Computed values

formula & space group & system & functional & remark & result \\
\hline
Ba2GeSe4 & P21/m, monoclinic & - & PET-OMat-S (machine-learned potential) & without LO-TO splitting & highest zone-center phonon 275 cm-1 \\
Co7Al & Fm-3m, cubic & +1.5% [001] uniaxial strain & GGA-PBEsol & - & density of states within about 0.2 eV of the Fermi level 1.325 states/eV per atom; spin polarisation near the Fermi level -62.96 %; largest spin moment on one atom 1.489 μB; energy relative to the unstrained cell 1.124 meV/atom; uniaxial stress, positive in tension 2.159 GPa \\